Formula, Space group, Functional, Alloy formation enthalpy from the C2/m parent compounds Ba5SnS6 and Sr5SnS6 [meV per atom]
barium strontium tin sulfide Ba2Sr3SnS6, C2, r²SCAN, 9.194
barium strontium tin sulfide BaSr4SnS6, C2/m, SOGGA, 6.508